{"compound": "Fe3 Ta2 V1", "space_group": "R-3m, #166", "method": "r2SCAN", "remark": "doubtful", "formation energy [eV per atom]": -0.1}
{"compound": "Mo1 Pd10 V1", "space_group": "C2/m, #12", "method": "BEEF-vdW", "density of states within about 0.4 eV of the Fermi level [states/eV per atom]": 1.073, "spin polarisation near the Fermi level [%]": 16.85, "largest spin moment on one atom [μB]": 1.362}